First-principles data

## GaAl6Sb7 (space group R3m)
r2SCAN results
electron band mass: 0.09 m₀

## Cs2BaSnBr5Cl (space group Amm2)
PBE results
remark: doubtful
electron band mass: 0.31 m₀

## W4Se3Te5 (space group P3m1), under biaxial strain of -0.8% in the (0001) plane
rev-vdW-DF2 results
electron band mass: 0.46 m₀

## BaPbZr2O6 (space group Amm2)
PBE results
electron band mass: 0.62 m₀